reaction IrH(PF3)4(g) + 5/2 [Al(N(CH3)2)3]2(g) → IrAl(s) + 4 AlF3(g) + 15 CH3NCH2(g) + 2 H2(g) + 4 PH3(g) / r²SCAN+rVV10//rev-vdW-DF2 (remark: this method missed its lab check, putting depositions too far uphill) / ΔE_rxn (electronic) 20.46 eV / reaction free energy ΔG(T = 200 °C, pi = 1 bar for each gas) 0.44 eV / reaction free energy ΔG(T = 300 °C, pi = 1 bar for each gas) -3.12 eV / reaction free energy ΔG(T = 400 °C, pi = 1 bar for each gas) -6.68 eV
the gas-phase dissociative ionization e⁻ + Ir(O)H2 → Ir(O)H + H⁺ + 2 e⁻ / CCSD(T)//ωB97X-D3(BJ) (remark: not checked against measurements; some of this molecule's thresholds have a large triples correction) / Eth (thermochemical, 0 K) 16.51 eV
the reaction cyclo[C(CH2CH3)CH2CH2CHCH]* → EtCpH* + H* on Ir(211), EtCpH: 1-ethylcyclopentadiene / r²SCAN+rVV10//rev-vdW-DF2 (remark: not checked against measurements) / reaction energy for separately adsorbed reactants and products -0.91 eV
isolated slab with 12 metal-atom layers built from bulk ferroelectric Pca21 HfO2 in the (101) orientation, polarized along c, with OH⁻ and H⁺ bound to the positive and negative surfaces respectively, each at a coverage of 1 per 36 Å² / r²SCAN+rVV10 (remark: not checked against measurements) / expansion (+) or contraction (−) of the 7–8 cation layer spacing relative to bulk (numbering starts at the face the polarization points toward) -0.4 % / expansion (+) or contraction (−) of the 8–9 cation layer spacing relative to bulk (numbering starts at the face the polarization points toward) 0.6 % / expansion (+) or contraction (−) of the 9–10 cation layer spacing relative to bulk (numbering starts at the face the polarization points toward) -1.5 % / expansion (+) or contraction (−) of the 10–11 cation layer spacing relative to bulk (numbering starts at the face the polarization points toward) 5.4 % / expansion (+) or contraction (−) of the 11–12 cation layer spacing relative to bulk (numbering starts at the face the polarization points toward) -11.0 %